CuGaLa [P63/mmc] / r²SCAN / Im ε_inter at ħω = 3 eV 8.4 / Im ε_inter at ħω = 5 eV 6.8
CsHfLiSe3 [Cmcm] / r2SCAN+rVV10 / VB1–VB2 splitting 0.07 eV
In6SnSr2 [P-3m1] / r²SCAN / E_form -0.4 eV per atom
La3Sn12Y [P4/mmm] / r²SCAN / average QTAIM charge of La 1.34 e / average QTAIM charge of Y 1.57 e / average QTAIM charge of Sn -0.47 e
Ca8LaPd6 [R-3] / r²SCAN / maximum ρλ over the transport axes 40.1 ×10⁻¹⁶ Ω m²
CoMnSi2 [P4/mmm] / r²SCAN / manganese electric field gradient (V_zz) -0.49 ×10²¹ V/m² / EFG asymmetry parameter η at the Mn site 0.00 / Mn quadrupolar coupling magnitude 3.94 MHz / highest nuclear quadrupole resonance frequency of manganese 1.18 MHz / cobalt electric field gradient (V_zz) 2.18 ×10²¹ V/m² / EFG asymmetry parameter η at the Co site 0.00
CNS2Y4 [P-3m1] / r²SCAN / sulfur electric field gradient (V_zz) 2.12 ×10²¹ V/m² / EFG asymmetry parameter η at the S site 0.00 / S quadrupolar coupling magnitude 3.56 MHz / highest nuclear quadrupole resonance frequency of sulfur 1.78 MHz
As4Ni2Pd2Ti2Zr [Pm] / r²SCAN / average QTAIM charge of Zr 1.69 e / average QTAIM charge of Ti 1.44 e / average QTAIM charge of Ni -0.13 e / average QTAIM charge of Pd -0.51 e / average QTAIM charge of As -0.82 e
F6MgMnZn [P-31c] / r2SCAN+U / maximum integrated spin magnetization within an atomic sphere 4.31 μB / average spin splitting in the highest 1 eV of occupied states 0.004 eV / avg. spin splitting (CBM to CBM + 1 eV) 0.002 eV / min E(other magnetic orders) − min E(altermagnetic orders) 0.2 meV per magnetic atom
BLaPtRh3 [P6/mmm] / r²SCAN / average volume per atom 16 Å³ per atom
Cr8CuMn3S16 [R3m] / r²SCAN / maximum ρλ over the transport axes 227 ×10⁻¹⁶ Ω m² / spin polarization of the current 100 %
C14H14MnN2O5S2 [C2/c] / r2SCAN+rVV10 / shear modulus 7.4 GPa / Young's modulus 19.7 GPa / lateral contraction ratio ν 0.32 / crystallographic density D_x 1.78 g cm⁻³ / bulk modulus (K) 17.6 GPa / universal elastic anisotropy index 2.5
Br6PaTl [R-3] / r2SCAN+rVV10 / average QTAIM charge of Tl 0.74 e / average QTAIM charge of Pa 2.43 e / average QTAIM charge of Br -0.53 e
Bi5La3O12 [I-43m] / r²SCAN / average Bader volume of La 18.5 Å³ / average Bader volume of Bi 25.6 Å³ / average Bader volume of O 15.2 Å³
Ca3Pt2Sr2 [C2/m] / r²SCAN / stiffness matrix element C11 35.3 GPa / stiffness matrix element C12 27.4 GPa / stiffness matrix element C13 18.1 GPa / stiffness matrix element C22 63.0 GPa / stiffness matrix element C23 25.0 GPa / stiffness matrix element C33 48.0 GPa
wolframite-type MnMoO4 / r2SCAN+U shifted to the HSE06 gap / refractive index for 589 nm light polarised parallel to the b-axis 2.51 / index of refraction at 589 nm for light polarized 22° from the c-axis 2.75 / refractive index n at 23° from [100] (λ = 589 nm) 2.88; vs measured: MnMoO4 (C2/m): refractive index 2.11 (mean index, strongly birefringent)
Ag5F2O4Se [Amm2] / r²SCAN / average QTAIM charge of Ag 0.62 e / average QTAIM charge of Se 2.69 e / average QTAIM charge of O -1.07 e / average QTAIM charge of F -0.75 e
YAgW2O8 [P-1] / r²SCAN / stiffness matrix element C24 15.1 GPa / stiffness matrix element C25 -22.4 GPa / stiffness matrix element C26 -13.0 GPa / stiffness matrix element C34 8.8 GPa / stiffness matrix element C35 -6.8 GPa / stiffness matrix element C36 -4.8 GPa
BaCd2Sb2 [P-3m1] / r2SCAN+rVV10 / m_h* (ab plane) 0.24 m_0 / hole mass parallel to the c-axis 0.46 m_0
MnRhScSi2 [I-4m2] / r²SCAN / Sc 3d PDOS per atom integrated over occupied states 1.9 / Sc 3d-band center vs. E_F (occupied states) -2.17 eV / Mn 3d PDOS per atom integrated over occupied states 5.7 / Mn 3d-band center vs. E_F (occupied states) -2.94 eV / Rh 4d PDOS per atom integrated over occupied states 8.4 / Rh 4d-band center vs. E_F (occupied states) -3.38 eV
Pd8SbTe2 [C2/m] / r²SCAN / density of electronic states at ε_F 0.42 per eV per atom
Sc13Zr3 [Amm2] / r²SCAN / average volume per atom 25 Å³ per atom
Co4GaSe8 [F-43m] / r²SCAN / nearest-neighbour bond length d(Co–Se) 2.34 angstrom / nearest-neighbour bond length d(Ga–Se) 2.42 angstrom
Si2VZr2 [P4/mbm] / r²SCAN (remark: metallic, and in good metals electrons carry most of the heat) / Wiedemann–Franz estimate of κ_e at room temperature 34 W/mK / Pugh ratio (K/G) 1.46 / P-wave velocity V_P 7.02 km s⁻¹ / transverse sound velocity 4.20 km s⁻¹ / average acoustic velocity 4.65 km s⁻¹ / θ_D 537 K / minimum phonon thermal conductivity 1.3 W/mK